Computed values

We ran r²SCAN + transition-state theory on H at an interstitial site in amorphous In-Ge oxide (In:Ge = 5:1 at. ratio) (simulation cell of 155 atoms, sample ID 6) (remark: a learned potential made the glass; not checked against measurements) and found that its D(H⁺)/D(D⁺) at 100 °C is 2.7, its D(H⁺)/D(D⁺) at 200 °C is 2.1, its D(H⁺)/D(D⁺) at 300 °C is 1.8 and its D(H⁺)/D(D⁺) at 400 °C is 1.7.